DFT results

We ran r2SCAN-D4/SMD//B3LYP-D4 with 12 explicit outer waters on the aqueous half-reaction [VO(OH)(H2O)4]²⁺ + e⁻ ⇌ [VO(OH)(H2O)4]⁺ (remark: the method's mean absolute error on like measurements is 0.30 V) and found that its E°_red (vs. SHE) is 0.63 V.